We ran transition-state theory on ωB97M-V//r²SCAN+rVV10 on the reaction O-H* + Hf(NEtMe)4 → O-Hf(NEtMe)3* + HNEtMe (Hf(NEtMe)4 = tetrakis(ethylmethylamido)hafnium) at a full inhibitor layer of (dimethylamino)trimethylsilane (bound by SiMe3(NMe2) + H* → SiC3H9* + C2H7N; 2.8 per nm²) on amorphous SiO2 surface with an OH density of 4.1 nm⁻² (1.45 nm² supercell, gas pressure 10 Pa) (remark: not checked against measurements; an unconfirmed saddle; one patch of a glass that a learned potential made; the separated products may be too high; the slab has a lower form; with estimated vibrations) and found that its log10 of the net rate per site in s⁻¹, ignoring competing reactions (150 °C) is -17.8, its log10 of the net rate per site in s⁻¹, ignoring competing reactions (250 °C) is -16.0 and its log10 of the net rate per site in s⁻¹, ignoring competing reactions (350 °C) is -14.6.
When Fe_Ga in beta-Ga2O3 (charge +1, spin 2, on the Ga site with 6 O at a mean 2.00 Å, about C1 symmetry, nucleus: Fe with 6 O at 1.84 to 2.16 Å, part of the defect and with the most spin) is calculated with r²SCAN on HSE06 geometries (remark: transition-metal guests' couplings missed their lab check; the ground state is unsure; the orbital term is left out, and may be large), the isotropic ⁵⁷Fe hyperfine coupling a is -13.7 MHz and the axial ⁵⁷Fe hyperfine coupling b (A∥ = a + 2b) is 3.72 MHz.
When the deprotonation of [Fe(C6H5O7)(H2O)3] to [Fe(C6H5O7)(OH)(H2O)2]⁻ and H⁺ in aqueous solution (ligand, in any protonation state: citrate) is calculated with ωB97M-V/SMD//B3LYP-D4 with no outer waters and a literature proton hydration energy (remark: this method missed its lab check; the method's mean absolute error on like measurements is 4.1 log units), the pKa at 25 °C is 2.4 and the standard Gibbs energy of reaction at 25 °C is 13.5 kJ/mol.
When Ta_Ga in AsGa (charge q = 0, 2S = 2, n_def = 1×10²⁰ cm⁻³) is calculated with r²SCAN + T-matrix and Boltzmann transport (remark: this method missed its lab check; leaves out scattering by the defect's spin or reorientation), the lattice thermal conductivity at 300 K (free paths limited by boundaries to 20 nm) is 5.85 W/(m K), the lattice thermal conductivity at 300 K (free paths limited by boundaries to 100 nm) is 11.4 W/(m K) and the lattice thermal conductivity at 300 K (free paths limited by boundaries to 1000 nm) is 18.8 W/(m K).
We ran optB88-vdW//rev-vdW-DF2 on CH3N adsorbed on Ni/Si-terminated NiSi(010) (axes b < a < c) (remark: the same calculation in rev-vdW-DF2 missed its lab check) and found that its formation energy (against CH4(g), NH3(g) and H2(g)) is -0.10 eV.
When gaseous BBr3(PMe3) (name: tribromo(trimethylphosphine)boron) is calculated with ωB97M-V without VV10//ωB97X-D3(BJ), the dipole moment is 7.11 D.
When the reaction H2S(g) → SH* + H* (dissociative adsorption) at two bonded surface atoms (bare Si and bare Si) on otherwise H-terminated Si(110) (1.25 nm² supercell) is calculated with rev-vdW-DF2//r²SCAN+rVV10 (remark: not checked against measurements), the adsorption energy before reaction (negative if bound) is -0.80 eV and the reaction energy (from the separated reactants to the product) is -2.54 eV.
We ran PBEsol on a molybdenum adatom on rhodium (111) and found that its distance to the nearest Rh atom (at its lowest site) is 2.28 Å, its height above the clean surface's outermost atom (at its lowest site) is 1.65 Å, its Bader charge (at its lowest site) is 0.71 e, its magnitude of its Hirshfeld spin moment (at its lowest site) is 0.00 μB and its energy in the hcp hollow less that in the fcc hollow is -0.210 eV.
When an O atom (bonded to 2 Si at 1.60 to 1.66 Å with an angle of 158°; 3.2 Å from the defect's centre; 0.7 Å into the amorphous SiO2 from the interface) at a Si dangling bond (backed by three Si, a centre of the Pb family) (charge -1; 0.4 Å into the Si from the interface) in a stack of nitrided SiO2 film on the Si(110) substrate is calculated with r²SCAN ΔSCF on HSE06 geometries (remark: atoms' shifts narrowly missed their lab check; one small model of the interface), the core-level O 1s binding-energy shift (relative to the same atom without the defect) is -0.57 eV.
We ran ωB97M-V//ωB97X-D3(BJ) on the gas-phase reaction AsH(CF3)⁻ → AsH + CF3⁻ (remark: not checked against measurements) and found that its dissociation energy at 0 K is 2.67 eV.
We ran DD-RSH-CAM on interstitial Ag in wurtzite AlN (space group P63mc) (remark: a lower state may be missing; a charge may not be stable; this method missed its lab check) and found that its highest stable charge is 3 e.
We ran ωB97M-V with measured sublimation enthalpies on the reaction Ru(dmpd)2(g) + 3/2 CH3OH(g) → Ru(s) + 7 C2H4(g) + 3/2 CO(g) (dmpd: 2,4-dimethylpentadienyl) (remark: this method missed its lab check) and found that its reaction enthalpy at 298 K is 3.40 eV.
When ScNi2In (space group Fm-3m) is calculated with LAK (remark: not checked against measurements), the product ρλ of resistivity and mean free path (constant mean free path) is 9.26 ×10⁻¹⁶ Ω m².
We ran r²SCAN-D4/SMD//B3LYP-D4 on the aqueous cleavage of the Si-Si bond of Si(SiH3)F2-SiH3 (a cluster model of silicon) by HF2⁻ (3 further explicit waters, etchant at 1 mol/L, associative path) (remark: this method missed its lab check) and found that its Gibbs energy of the reactant complex relative to the separated reactants (25 °C) is 19.8 kJ/mol, its Gibbs energy of the first intermediate relative to the separated reactants (adduct, 25 °C) is -4.0 kJ/mol, its Gibbs energy of the second transition state relative to the separated reactants (Si-F forms and H transfer, 25 °C) is 24.2 kJ/mol, its Gibbs energy of the second intermediate relative to the separated reactants (adduct, 25 °C) is 14.3 kJ/mol, its Gibbs energy of the third transition state relative to the separated reactants (Si-Si breaks, 25 °C) is 54.9 kJ/mol and its Gibbs energy of the third intermediate relative to the separated reactants (with the bond broken and a new group on the center, 25 °C) is 20.7 kJ/mol.
We ran RPBE on Vac_Ti-mediated Al_Ti diffusion in C54 Si2Ti (space group #70) (path: the lowest for long-range travel within one plane) (remark: a rival form or path lies close; not checked against measurements) and found that its migration volume (positive if pressure raises the barrier) is 10.3 Å³, its slope of the migration barrier with tensile biaxial strain in the (001) plane is -156 meV/% and its slope of the migration barrier with tensile strain under uniaxial stress along [100] is -33 meV/%.
We ran TASK on H interstitial defect in the vicinity of the monoclinic HfO2(001)/a-SiO2 interface (on the a-SiO2 side, 1.6 Å from interface 1, bonds: 1 O at charge +1, 1 Si at charge -1) (remark: one site in one model; includes a wider rearrangement of the stack; the H stays a proton, with its electrons on the stack's own atoms; the same calculation in HSE06 missed its lab check) and found that its effective correlation energy U (charge 0) is -2.92 eV.
We ran r2SCAN on a near-interface As dangling bond backed by Al, Ga and In (one each) in an Al2O3 on As-terminated In0.5Ga0.5As(001) stack (1.1 Å into the In0.5Ga0.5As from interface 1, the upper As-terminated (001) face of In0.5Ga0.5As against Al2O3, total charge 0, reaction: among the atoms of As• + HF, a step that breaks F-H and forms As-H) (remark: one path at one site in one model; a more direct path may be much lower; only H's modes are counted, with one too many at the saddle; not checked against measurements) and found that its zero-point correction to the forward barrier (with hydrogen) is -0.116 eV, its zero-point correction to the forward barrier (with deuterium) is -0.082 eV, its zero-point correction to the reverse barrier (with hydrogen) is -0.073 eV, its zero-point correction to the reverse barrier (with deuterium) is -0.052 eV, its zero-point correction to the reaction energy (with hydrogen) is -0.043 eV and its zero-point correction to the reaction energy (with deuterium) is -0.030 eV.
We ran RPBE//r²SCAN+rVV10 on the reaction Mg (adatom) + In (top layer) → Mg (top layer) + In (adatom) (an adatom's exchange into the top layer) on clean InN(11-20) surface (1.40 nm² supercell) (remark: not checked against measurements) and found that its activation barrier is 0.38 eV and its reverse barrier is 1.67 eV.
When a Sn atom (bonded to 3 N and C) of gaseous (tert-butyl)tris(dimethylamido)tin (Sn(tBu)(NMe2)3) (in the isolated-molecule limit) is calculated with PBEsol ΔSCF on r²SCAN+rVV10 geometries (remark: its calibration, in a metal, may not carry over), the core-level Sn 3d5/2 binding energy (from the vacuum level, calibrated to one measured line) is 491.09 eV.
We ran r²SCAN+rVV10 on polar orthorhombic (Pca21) HfO2 with La on 12.5% of the cation sites and Mo on 6.25% of the cation sites (stress-free, single Hf26La4Mo2O64 special quasirandom structure, collective polarization reversal through the Pbcm intermediate with oxygen crossing the cation planes) (remark: this method missed its lab check; real films switch at far lower fields) and found that its intrinsic coercive field from the path's steepest slope (forward) is 17.2 MV/cm and its intrinsic coercive field from the path's steepest slope (backward) is 22.2 MV/cm.
When Au3Zr (space group #59) (r2SCAN-optimized geometry with lattice parameters a < c < b) is calculated with PBEsol, the product ρλ of resistivity and mean free path (constant mean free path, along a) is 17.4 ×10⁻¹⁶ Ω m², the product ρλ of resistivity and mean free path (constant mean free path, along b) is 9.30 ×10⁻¹⁶ Ω m², the product ρλ of resistivity and mean free path (constant mean free path, along c) is 20.4 ×10⁻¹⁶ Ω m² and the product ρλ of resistivity and mean free path (constant mean free path, from the conductivity's mean over directions) is 14.0 ×10⁻¹⁶ Ω m².
We ran r2SCAN on a nearest-neighbor H_i–O_i pair in beta-N4Si3 (total magnetization (μB): 1 for q = -2, 0 for q = -3, metastable minimum for q = -2) (remark: one charge is never the lowest (negative U); the pair isn't bound at some charges) and found that its mass-weighted displacement ΔQ between the charge states (-2/-3) is 1.62 amu^½ Å and its largest displacement of an atom between the charge states (-2/-3) is 0.29 Å.
We ran collision-limit rate theory on r²SCAN-D4//ωB97X-D3(BJ) on the metathesis reaction ScCl3 + BH3 → ScHCl2 + BH2Cl in the gas phase (remark: not checked against measurements; no saddle was found, and the real rate may be far lower) and found that its log10 of an upper bound on the rate constant in cm³ molecule⁻¹ s⁻¹ (100 °C, high-pressure limit) is -25.7, its log10 of an upper bound on the rate constant in cm³ molecule⁻¹ s⁻¹ (200 °C, high-pressure limit) is -21.9, its log10 of an upper bound on the rate constant in cm³ molecule⁻¹ s⁻¹ (300 °C, high-pressure limit) is -19.3 and its log10 of an upper bound on the rate constant in cm³ molecule⁻¹ s⁻¹ (400 °C, high-pressure limit) is -17.6.
We ran LAK on r²SCAN geometries on an In atom (with a share of the trapped electrons; neighbours O at 2.18, 2.18, 2.45 and 2.53 Å; nearest metal Ga at 2.67 Å; 3.57 Å from the defect) at interstitial H (charge -1; as a hydroxyl; nearest metals Ga at 2.5 Å, Ga at 2.5 Å, Ga at 2.7 Å, Ga at 3.0 Å and Ga at 3.1 Å) in amorphous In-Ga-O with In:Ga = 1:5 (remark: such values missed their lab check, which had only other elements; a learned potential made the glass; metals trap two of the electrons, and in HSE06 such forms are almost never as stable as charge +1; includes a lasting rearrangement of the glass; the sign means little, as η is near 1) and found that its quadrupole coupling C_Q of ¹¹⁵In is -324 MHz and its field-gradient asymmetry η is 0.87.
We ran ωB97M-V//ωB97X-D3(BJ) on the gas-phase ion-pair formation e⁻ + PH2F → PHF⁺ + H⁻ + e⁻ (remark: not checked against measurements) and found that its thermochemical threshold energy at 0 K is 11.79 eV.
We ran HSE06 on r²SCAN geometries on an O atom (bonded to 3 In at 2.05 to 2.09 Å) in amorphous indium gallium zinc oxide with an atomic ratio of In:Ga:Zn = 10:1:1 (no defects, quench #2) (remark: such values missed their lab check; a learned potential made the glass) and found that its quadrupole coupling C_Q of ¹⁷O is 5.29 MHz.
We ran r²SCAN+rVV10 on an isolated slab with 8 metal-atom layers built from bulk ferroelectric Pca21 ZrO2 in the (101) orientation (P ∥ c, 1 × (O → NH) per face, 37 Å² cell) (remark: not checked against measurements; it may have no barrier to the lower form; only metastable) and found that its effective coordination number in cation layer 7 (counted from the polarization's positive face) is 6.1 and its effective coordination number in cation layer 8 (counted from the polarization's positive face) is 5.0.
We ran ωB97M-V//ωB97X-D3(BJ) on the gas-phase dissociation Ir(hfac)(cod)⁺ → Ir(cod)⁺ + hfac (cod: 1,5-cyclooctadiene, hfac: hexafluoroacetylacetonato) (remark: not checked against measurements) and found that its dissociation energy at 0 K is 3.93 eV.
When the gas-phase reaction GeH4 → GeH2 + H2 is calculated with r²SCAN-D4//PBE0-D3(BJ) (remark: not checked against measurements), the reaction enthalpy at 298 K is 176.1 kJ/mol.
When one CH4 molecule in hydrogenated amorphous silicon carbide (SiC:H) with 42% H (modelled as Si40C44H60) is calculated with transition-state theory on PBE0-D3(BJ) on r²SCAN+rVV10 geometries (remark: not checked against measurements; the glass is a bond-switching model; uncertain by an order of magnitude or more; a real film may be far more permeable; in some cells a lower path may be missing), the log10 of the permeability in mol/(m s Pa) (dilute gas, 25 °C, median over 5 cells) is -56.4, the log10 of the permeability in mol/(m s Pa) (dilute gas, 200 °C, median over 5 cells) is -41.3 and the log10 of the permeability in mol/(m s Pa) (dilute gas, 400 °C, median over 5 cells) is -33.5.
We ran r²SCAN+rVV10//rev-vdW-DF2 on cyclo[CCHCHCHCH]_ad + O_ad → cyclo[CCCHCHCH]_ad + OH_ad on the (111) surface of Mo (remark: not checked against measurements) and found that its reaction energy (each species adsorbed separately) is -0.20 eV.
We ran PBEsol on diffusion of the Ru self-interstitial along the Σ7 (321)[-111] symmetric tilt grain boundary in CsCl-type RuAl (remark: not checked against measurements) and found that its segregation energy from the same defect in bulk RuAl (negative if bound) is -3.64 eV.